crystal; space group; theory; CIE L*; a* coordinate in CIELAB color space; CIE b*; colour coordinate C* (CIELAB)
Pt2Cu5; C2/c; r²SCAN; 84; 1; 5; 5